1. type-II clathrate Ge (space group Fd-3m): HSE06 undoped conductivity over relaxation time (900 K) 0.0026 ×10¹⁸ per Ω m s
2. BaNiAtO6 (space group C2), at 600 K: r²SCAN+U lattice thermal conductivity within one 100 nm grain (a) 2.2 W/(m K), lattice thermal conductivity within one 100 nm grain (b) 2.0 W/(m K), lattice thermal conductivity within one 100 nm grain (c) 1.3 W/(m K)